Calculated properties

## C dangling bond (backed by three Si, a C adatom over a second-layer C) with added H near the interface of nitrided SiO2 on the polar faces of 4H-SiC, 0.4 Å into the amorphous SiO2 from interface 1, the Si face, (0001), of 4H-SiC against nitrided SiO2
HSE results
remark: one site in one model; a lower structure may be missing; this method missed its lab check
binding energy (positive if bound) relative to interstitial H 4.9 Å into the 4H-SiC (Fermi level at mid-gap of 4H-SiC): 3.58 eV
binding energy (positive if bound) relative to interstitial H 4.9 Å into the 4H-SiC (Fermi level at the CBM of 4H-SiC): 3.40 eV